First-principles data

chromium(III) telluride (space group R-3)
functional: DFT (PBEsol)
calculated band gap: 0.00 eV

LiInS2 (space group R3m), (11-20) surface, 7.5 Å film
functional: PBE+D3
ionization potential: 6.38 eV

TiNiSi2 (space group Pmn21), (100) surface, 7.6 Å film
functional: SevenNet-l3i5 (machine-learned potential)
surface energy: 1.29 J/m²

Li3InGa (space group R3m)
functional: PET-OMat-S (machine-learned potential)
volume: 17.2 Å³ per atom

MoIr (11-20) surface (space group P-6m2), 9.6 Å thick
functional: DFT (PBEsol)
surface energy: 3.41 J/m²

HgMg2SeTe2 (space group Imm2)
functional: HSE06@PBE
calculated band gap: 1.77 eV

Cs4RbF5 (space group C2/m)
functional: DFT (PBE)
volume: 27.6 Å³ per atom

Cr2Cl3Br3, sheet
functional: HSE06 hybrid DFT
remark: doubtful
ionization potential: 7.61 eV

ilmenite cadmium metastannate (space group R-3)
functional: WC
mean electron mass: 0.16 electron masses

TiSnO4 (space group Cmmm), (010) surface, 10.1 Å film
functional: SCAN
calculated band gap: 1.93 eV

Zn2Sn3O8 (space group P63mc), neutral tin vacancy (VSn), 26 atoms per supercell, pure elements as reference
functional: DFT (PBEsol)
defect formation energy: 10.16 eV

RuAu4 (space group R-3m), biaxially strained by +1.5% in the (0001) plane ({111} in cubic notation)
functional: PW91
density of states within about 0.4 eV of the Fermi level: 0.725 states/eV per atom
spin polarisation near the Fermi level: -1.88 %
largest spin moment on one atom: 0.794 μB

SrSnN2 (100) surface (space group P4/nmm), 8.0 Å thick
functional: DFT (PBE)
electron affinity: 3.49 eV

Ti2CrN3 (space group Immm)
functional: SCAN
density of states within about 0.4 eV of the Fermi level: 0.358 states/eV per atom
spin polarisation near the Fermi level: -17.23 %
largest spin moment on one atom: 2.420 μB

InS, sheet
functional: r2SCAN meta-GGA
electron affinity: 4.21 eV

HfNbAlC (space group P-3m1), neutral carbon vacancy (VC) (next to 6 Nb), 32 atoms per supercell, pure elements as reference
functional: PET-OMAD-S (machine-learned potential)
defect formation energy: 2.85 eV